Calculated properties

amorphous In-Ga-Zn oxide (In:Ga:Zn = 4:2:3), 21 non-hydroxyl O atoms (those within 4 Å of the defect) at an O vacancy holding two H (charge +2; as one H on metal and a hydroxyl; the missing O was bonded to 3 In; nearest metals In at 2.1 Å, In at 2.5 Å, Zn at 2.8 Å, In at 2.9 Å and Zn at 3.4 Å) | r2SCAN (remark: not checked against measurements; a learned potential made the glass; without the cell's charged background, about 0.2 eV higher per unit of positive charge) | mean initial-state O 1s binding-energy shift (relative to the same atoms without the defect): 0.10 eV
Pd2As (space group Cmc21), r2SCAN structure, axes a < c < b | r²SCAN + SOC + Boltzmann transport with a constant mean free path (remark: the same calculation in r2SCAN missed its lab check) | ordinary weak-field Hall coefficient at 295 K (negative if electron-like) (field along a): -10.5 ×10⁻¹⁰ m³/C | ordinary weak-field Hall coefficient at 295 K (negative if electron-like) (field along b): 1.15 ×10⁻¹⁰ m³/C | ordinary weak-field Hall coefficient at 295 K (negative if electron-like) (field along c): 3.33 ×10⁻¹⁰ m³/C | ordinary weak-field Hall coefficient at 295 K (negative if electron-like) (averaged over directions): -2.02 ×10⁻¹⁰ m³/C